[DFT-PBEsol] PtNiGeSi (Pm): unit cell dimension a = 5.486 angstrom, b-axis lattice constant = 3.475 angstrom, c = 5.882 angstrom, mass density = 10.50 g/cm³, average distance from each atom to its closest neighbor = 2.357 angstrom, β (conventional cell) = 90.41 deg
[DFT-PBE] FePtNi (Imm2): unit cell dimension a = 2.680 angstrom, b-axis lattice constant = 3.620 angstrom, c = 8.043 angstrom, mass density = 13.18 g/cm³, average distance from each atom to its closest neighbor = 2.597 angstrom